DFT results

non-crystalline SiO2 carrying 4.1 Si-CH3 terminations per nm² of surface, C atom (in a molecule with no bond to the surface; bonded to 2 H, N and C; one of 4 alike) of intact adsorbed SiH2(NEt2)2, coverage 0.69 per nm²
functional: HSE06 ΔSCF on r2SCAN+rVV10 geometries
remark: not checked against measurements; one small patch, and a learned potential made the glass
core-level C 1s binding-energy shift (relative to C bonded to 2 H, N and C in gaseous SiH2(NEt2)2): -1.13 eV

OH-terminated amorphous InGaZnO4 (6.9 OH nm⁻²), C atom (in CH3; bonded to 3 H, and to Ga of the surface) of reacted GaMe3 (split into C2H6Ga (on O) and CH3 (on Ga)), coverage 0.86 per nm²
functional: r2SCAN ΔSCF on r2SCAN+rVV10 geometries
remark: not checked against measurements; one small patch, and a learned potential made the glass; the surface is metastable, as it has a lower form; other products may be lower
core-level C 1s binding-energy shift (relative to C bonded to 3 H and Ga in gaseous GaMe3): -1.20 eV
initial-state part of the C 1s shift (relative to C bonded to 3 H and Ga in gaseous GaMe3): -0.10 eV
final-state (screening) part of the C 1s shift (relative to C bonded to 3 H and Ga in gaseous GaMe3): -1.10 eV

pristine TiN (100) facet, C atom (in C8H10O2Ru; bonded to 3 C and Ru; one of 2 alike) of the adsorbed product of the step Ru(dmbd)(CO)3 → Ru(dmbd)(CO)2* + CO* (dmbd = 2,3-dimethylbutadiene), coverage 0.86 per nm²
functional: PBEsol ΔSCF on r2SCAN+rVV10 geometries
remark: not checked against measurements; the product may have lower forms; a charge-transfer final state, so the main line may lie higher
core-level C 1s binding-energy shift (relative to C bonded to 3 C and Ru in gaseous Ru(dmbd)(CO)3, after adding the adsorbate-free surface's work function): -3.15 eV

pristine Rh(111), C atom (in C2H5Zn; bonded to 3 H and C) of reacted ZnEt2 (split into C2H5Zn (on Rh) and C2H5 (on Rh)), coverage 1.01 per nm²
functional: PBEsol ΔSCF on r2SCAN+rVV10 geometries
remark: not checked against measurements; other products may be lower; the hole is probably overscreened in this small cell; a charge-transfer final state, so the main line may lie higher
core-level C 1s binding-energy shift (relative to C bonded to 3 H and C in gaseous ZnEt2, after adding the adsorbate-free surface's work function): -0.84 eV

Si(100)-(2×1), with one H on each dimer atom, C atom (in C3H8N; bonded to 3 H and C) of the adsorbed product of the step Si-H* + Hf(NEtMe)4 → Si-NEtMe* + HfH(NEtMe)3, coverage 0.85 per nm²
functional: PBEsol ΔSCF on r2SCAN+rVV10 geometries
remark: not checked against measurements; the product may have lower forms
core-level C 1s binding-energy shift (relative to C bonded to 3 H and C in gaseous Hf(NEtMe)4): -0.63 eV

OH-terminated amorphous Al2O3 (7.2 OH nm⁻²), C atom (bonded to H, N and C; one of 2 alike) of intact adsorbed pyridine, coverage 0.90 per nm²
functional: r2SCAN ΔSCF on r2SCAN+rVV10 geometries
remark: not checked against measurements; one small patch, and a learned potential made the glass; the surface is metastable, as it has a lower form; less sure, as electrons probably drifted into a level that the hole pulls down
core-level C 1s binding-energy shift (relative to C bonded to H, N and C in gaseous pyridine): 0.24 eV
final-state (screening) part of the C 1s shift (relative to C bonded to H, N and C in gaseous pyridine): -0.99 eV

(0001) face of ruthenium with 25% of its hcp hollows filled by oxygen in a 2×2 superstructure, C atom (bonded to 3 H and N; C-N 1.46 Å; one of 4 alike) of intact adsorbed ZrCp(NMe2)3, coverage 0.99 per nm²
functional: RPBE ΔSCF on r2SCAN+rVV10 geometries
remark: not checked against measurements
core-level C 1s binding-energy shift (relative to C bonded to 3 H and N in gaseous ZrCp(NMe2)3, after adding the adsorbate-free surface's work function): -0.43 eV

hydroxylated monoclinic HfO2(-111), with 2.3 terminal OH and 2.3 bridging OH per nm², C atom (bonded to 2 C and Si) of intact adsorbed SiPh(OMe)3, coverage 0.76 per nm²
functional: r2SCAN ΔSCF on r2SCAN+rVV10 geometries
remark: not checked against measurements
core-level C 1s binding-energy shift (relative to C bonded to 2 C and Si in gaseous SiPh(OMe)3): -0.88 eV
initial-state part of the C 1s shift (relative to C bonded to 2 C and Si in gaseous SiPh(OMe)3): 0.13 eV
final-state (screening) part of the C 1s shift (relative to C bonded to 2 C and Si in gaseous SiPh(OMe)3): -1.01 eV

nitrided SiO2 film on the polar 4H-SiC surfaces, C atom (bonded to 4 Si at 1.87 to 1.93 Å; 1.9 Å from the defect's centre; 1.3 Å into the 4H-SiC from the interface at the Si face (0001) of 4H-SiC) at a Si dangling bond (backed by three C) (charge 0; spin moment 1 μB; 0.7 Å into the 4H-SiC from the interface at the Si face (0001) of 4H-SiC) in a stack
functional: HSE06 ΔSCF
remark: atoms' shifts narrowly missed their lab check; one small model of the interface; the mean of any spin-split line
core-level C 1s binding-energy shift (relative to the mean line inside the 4H-SiC without the defect): 0.29 eV

clean (0001) surface of β-Si3N4, C atom (in C2H5Zn; bonded to 3 H and C) of reacted ZnEt2 (split into C2H5Zn (on N and Si) and C2H5 (on Si)), coverage 0.67 per nm²
functional: PBEsol ΔSCF on r2SCAN+rVV10 geometries
remark: not checked against measurements; the surface is metastable, as it has a lower form; other products may be lower
core-level C 1s binding-energy shift (relative to C bonded to 3 H and C in gaseous ZnEt2): -0.12 eV

Ir(111), with a quarter layer of O in fcc hollows (2×2), C atom (in CO; bonded to O, and to O of the surface) of reacted dicobalt hexacarbonyl tert-butylacetylene (split into C10H10Co2O4 (on Ir), CO (on Ir and O) and CO2 (with O from the slab, with no bond to the surface)), coverage 0.98 per nm²
functional: PBEsol ΔSCF on r2SCAN+rVV10 geometries
remark: not checked against measurements; other products may be lower
core-level C 1s binding-energy shift (relative to C bonded to O and Co in gaseous CCTBA, after adding the adsorbate-free surface's work function): 1.09 eV

clean (101) face of TiO2 in the anatase structure, C atom (in C3H9Si; bonded to 3 H and Si; one of 3 alike) of reacted SiMe3Cl (split into C3H9Si (on O) and Cl (on Ti)), coverage 0.86 per nm²
functional: r2SCAN ΔSCF on r2SCAN+rVV10 geometries
remark: not checked against measurements; other products may be lower
core-level C 1s binding-energy shift (relative to C bonded to 3 H and Si in gaseous SiMe3Cl): -0.84 eV
initial-state part of the C 1s shift (relative to C bonded to 3 H and Si in gaseous SiMe3Cl): 0.42 eV
final-state (screening) part of the C 1s shift (relative to C bonded to 3 H and Si in gaseous SiMe3Cl): -1.26 eV

Mo(110), with half a layer of O in threefold hollows (2×1), C atom (in C2H6Ga; bonded to 3 H and Ga; one of 2 alike) of reacted GaMe3 (split into C2H6Ga (on O) and CH3 (on Mo)), coverage 0.89 per nm²
functional: r2SCAN ΔSCF on r2SCAN+rVV10 geometries
remark: not checked against measurements; other products may be lower
core-level C 1s binding-energy shift (relative to C bonded to 3 H and Ga in gaseous GaMe3, after adding the adsorbate-free surface's work function): -0.58 eV
initial-state part of the C 1s shift (relative to C bonded to 3 H and Ga in gaseous GaMe3, after adding the adsorbate-free surface's work function): 1.26 eV
final-state (screening) part of the C 1s shift (relative to C bonded to 3 H and Ga in gaseous GaMe3, after adding the adsorbate-free surface's work function): -1.84 eV

bare Al(111), C atom (in C8H10O2Ru; bonded to 2 H, C and Ru; one of 2 alike) of the adsorbed product of the step Ru(dmbd)(CO)3 → Ru(dmbd)(CO)2* + CO* (dmbd = 2,3-dimethylbutadiene), coverage 0.91 per nm²
functional: PBEsol ΔSCF on r2SCAN+rVV10 geometries
remark: not checked against measurements; the product may have lower forms
core-level C 1s binding-energy shift (relative to C bonded to 2 H, C and Ru in gaseous Ru(dmbd)(CO)3, after adding the adsorbate-free surface's work function): -1.56 eV

NH2/NH3-terminated AlN(0001) (3:1, one adsorbate on each top Al atom), C atom (in C2H3O2, which has no bond to the surface; bonded to 2 O and C) of reacted acetic acid (split into C2H3O2 (with no bond to the surface) and H (on N)), coverage 1.00 per nm²
functional: PBEsol ΔSCF on r2SCAN+rVV10 geometries
remark: not checked against measurements; the slab has an unscreened polarization field; other products may be lower
core-level C 1s binding-energy shift (relative to C bonded to 2 O and C in gaseous AcOH): -3.59 eV

bare Cu(111), C atom (bonded to 2 C and S) of intact adsorbed PhSH, coverage 1.14 per nm²
functional: r2SCAN ΔSCF on r2SCAN+rVV10 geometries
remark: not checked against measurements
core-level C 1s binding-energy shift (relative to C bonded to 2 C and S in gaseous PhSH, after adding the adsorbate-free surface's work function): -1.04 eV
initial-state part of the C 1s shift (relative to C bonded to 2 C and S in gaseous PhSH, after adding the adsorbate-free surface's work function): 1.46 eV
final-state (screening) part of the C 1s shift (relative to C bonded to 2 C and S in gaseous PhSH, after adding the adsorbate-free surface's work function): -2.50 eV